DFT results

At the ωB97M-V//ωB97X-D3(BJ) level, the gas-phase ion-pair formation e⁻ + WOF4(NHMe2) → WOF4⁻ + HNMe2⁺ + e⁻ (remark: not checked against measurements) shows a thermochemical threshold energy at 0 K of 6.94 eV.